Calculated properties

Formula; Symmetry; Case; Theory; Energy relative to the unstrained cell [meV/atom]; Uniaxial stress, positive in tension [GPa]
orthorhombic tridymite (SiO2); C2221; +0.8% uniaxial strain along [100]; SCAN+rVV10; 0.061; 0.586